Computed values

Bi₂GdO₄Cl (P4/mmm, no. 123), -1% biaxial strain in the (001) plane / MACE-MPA-0 (machine-learned potential) / energy relative to the unstrained cell 2.351 meV/atom / mean in-plane stress, positive in tension -2.154 GPa